{"formula": "Pt2B", "sg": "Pnnm", "xc": "DFT (PBEsol)", "transverse speed of sound in a polycrystal [km/s]": 1.927, "elastic Debye temperature [K]": 276.5}
{"formula": "HfTiTa6Si4", "sg": "Amm2", "xc": "PET-OMat-S (machine-learned potential)", "transverse speed of sound in a polycrystal [km/s]": 2.958, "elastic Debye temperature [K]": 385.8}
{"formula": "AlB3P2Sb2", "sg": "Cmm2, No. 35", "xc": "r2SCAN meta-GGA", "transverse speed of sound in a polycrystal [km/s]": 4.178, "elastic Debye temperature [K]": 533.7}
{"formula": "KBiIn2I5Cl", "sg": "P1, No. 1", "xc": "HISS", "transverse speed of sound in a polycrystal [km/s]": 0.727, "elastic Debye temperature [K]": 68.58}
{"formula": "Cu2TlAlSeS3", "sg": "P1, No. 1", "xc": "SevenNet-l3i5 (machine-learned potential)", "transverse speed of sound in a polycrystal [km/s]": 2.009, "elastic Debye temperature [K]": 241.9}
{"formula": "Pt2CuAl", "sg": "Pmmm", "xc": "DFT (PBEsol)", "transverse speed of sound in a polycrystal [km/s]": 2.393, "elastic Debye temperature [K]": 334.8}
{"formula": "HfZr2Ru3Fe3Si3", "sg": "Imm2, No. 44", "xc": "MACE-MPA-0 (machine-learned potential)", "transverse speed of sound in a polycrystal [km/s]": 3.081, "elastic Debye temperature [K]": 424.8}
{"formula": "NbZn2", "sg": "I4/mmm, No. 139", "xc": "DFT (PBEsol)", "transverse speed of sound in a polycrystal [km/s]": 2.817, "elastic Debye temperature [K]": 381.1}
{"formula": "Cs2FeF5", "sg": "P4/mmm", "xc": "DFT (PBEsol)", "transverse speed of sound in a polycrystal [km/s]": 1.797, "elastic Debye temperature [K]": 214.6}
{"formula": "LaSbO4", "sg": "Cmmm, No. 65", "xc": "DFT (PBEsol)", "transverse speed of sound in a polycrystal [km/s]": 2.995, "elastic Debye temperature [K]": 407.4}
{"formula": "Ti4CoIrAl4", "sg": "P-1, No. 2", "xc": "SevenNet-l3i5 (machine-learned potential)", "transverse speed of sound in a polycrystal [km/s]": 2.535, "elastic Debye temperature [K]": 346.0}
{"formula": "BiNbO4", "sg": "P2/c, No. 13", "xc": "DFT (PBEsol)", "transverse speed of sound in a polycrystal [km/s]": 2.675, "elastic Debye temperature [K]": 378.9}